DFT results

Task: estimate the MACE-MPA-0 (machine-learned potential) result for the V_Cr× defect (site 3 of 3) in pseudo-hollandite TlCr₅S₈ (28-atom supercell, referenced to the pure elements) (remark: not the ground state).
Answer: formation energy 2.3 eV

Q: What does r2SCAN meta-GGA give for the V_Hf× defect in a sheet of HfZrS₄ (24-atom supercell, referenced to the pure elements)?
A: The formation energy is 8.1 eV.

Q: What does r2SCAN meta-GGA give for the V_Te× defect (site 3 of 3) in trigonal W₂Mo₂S₅Te₃ (P3m1) (48-atom supercell, referenced to the pure elements) (remark: doubtful: it includes the strain energy of another functional's geometry)?
A: The formation energy is 1.7 eV.

Task: estimate the PET-OMat-S (machine-learned potential) result for a neutral Sb vacancy in SbP (P-1) (36-atom cell, P-rich) (remark: doubtful: it includes the strain energy of another functional's geometry).
Answer: formation energy 0.6 eV

Task: estimate the DFT (PBEsol) result for the V_Ti× defect in rhombohedral TiTa₅C₃ (R3) (36-atom supercell, referenced to the pure elements).
Answer: formation energy 5.6 eV

Q: What does DFT (PBEsol) give for the V_O× defect (next to 1 Ge) in monoclinic Mg₂Sn₂GeO₈ (C2/m) (26-atom supercell, referenced to the pure elements)?
A: The formation energy is 4.5 eV.

Task: estimate the HSE06+D3(BJ) result for the Sn_Nb× defect (site 1 of 2) in monoclinic SnHfNb₂S₈ (P2/m) (24-atom supercell, referenced to the pure elements) (remark: doubtful: it includes the strain energy of another functional's geometry).
Answer: formation energy 1.6 eV

Q: What does SevenNet-0 (machine-learned potential) give for the V_Au× defect in orthorhombic Ba₂AuZn₃ (Fmmm) (36-atom supercell, referenced to the pure elements)?
A: The formation energy is 1.6 eV.

Task: estimate the PET-OMat-S (machine-learned potential) result for the V_Fe× defect (site 1 of 3) in cubic Fe₁₄CoPt (Pm3̄m) (32-atom supercell, referenced to the pure elements).
Answer: formation energy 2.0 eV

Task: estimate the r²SCAN+D3(BJ) result for a neutral Mo vacancy (site 4 of 4) in TaWMo4P6 (P1) (36-atom cell, from the pure elements).
Answer: formation energy 2.3 eV

Task: estimate the SevenNet-0 (machine-learned potential) result for the V_Ca× defect in rorisite (CaFCl) (in-plane strain: +1.2% biaxial, plane: (001), cell size: 24 atoms, μ_i = μ_i(pure element)).
Answer: formation energy 9.4 eV

Q: What does DFT (PBEsol) give for the V_Ru× defect in tetragonal RuCuZn₂ (P4/mmm) (32-atom supercell, referenced to the pure elements)?
A: The formation energy is 0.7 eV.